Crystal  Symmetry  Functional  Remark  Total magnetic moment per atom [μB per atom]
alpha-zinc(II) sulfate  -  DFT (r2SCAN)  -  0.00
sodium manganese orthosilicate (Na$_2$MnSiO$_4$)  Pc  DFT (PBE)  -  0.00
CsBa2Cr2F11  I4/mmm  DFT (PBE)  -  0.00
SrCd$_2$  P6/mmm  DFT (r2SCAN)  -  0.00
Sr$_3$Sc$_2$O$_5$Cl$_2$  I4/mmm  hybrid DFT (HSE06)  -  0.00
Mg$_2$ZnGa$_3$  P6$_3$/mmc  DFT-LDA  -  0.00
HfSeS  P3m1  DFT (PBE)  -  0.00
orthorhombic-II zirconium(IV) oxide  -  DFT (PBE)  -  0.00
Cu$_3$(NH$_3$)$_4$Br$_4$  I4/m  DFT (r2SCAN)  the magnetic order is undecided  0.00
BaSnF4 (barium tin fluoride)  P4/nmm  r2SCAN+rVV10  -  0.00
rosiaite-type nickel(II) antimonate  -  DFT (r2SCAN)  -  0.00
Cs$_2$NaAl$_3$F$_{12}$  R$\bar{3}$m  DFT (r2SCAN)  -  0.00